Calculated properties

thermal ALD of CuAl on Al/Cu-terminated η2-CuAl(001) (axes b < c < a) from Cu(dmap)2, then AlH(CH3)2 (doses: 10 Pa for 2 s then 100 Pa for 10 s, with 5 s purges, dmap: 1-dimethylamino-2-propoxide) was studied in a mean-field microkinetic model on rev-vdW-DF2 (worse than guessing on published processes) (remark: this model missed its lab check; growth from the precursor alone may be false; the precursor already loosens a ligand as it lands; the model has no sink for the precursor's carbon, so any that stays limits growth; saturation is unsure, as dense layers rebuild the surface; by-products leave only because the model's crowding weakens their binding; the cycles deposit an excess of the co-reactant's metal, off the film's composition, with solid Al2O3 favoured; the co-reactant alone keeps depositing its own metal), where its net Al growth per cycle (200 °C) equals 19000 atoms/nm² and its net Cu growth per cycle (200 °C) equals 3.7 atoms/nm².
Within a mean-field microkinetic model on r2SCAN+rVV10//rev-vdW-DF2 (worse than guessing on published processes), thermal ALD of ZrAl3 on Al-terminated D023-ZrAl3(110) from ZrI4, then Al(CH3)3, then H2 (doses: 10 Pa for 2 s then 100 Pa for 10 s then 100 Pa for 10 s, with 5 s purges) (remark: this model missed its lab check; saturation is unsure, as dense layers rebuild the surface; self-limited growth, with solid ZrC favoured) is found to have a net Al growth per cycle (100 °C) of 0.48 atoms/nm² and a net Zr growth per cycle (100 °C) of 0.21 atoms/nm².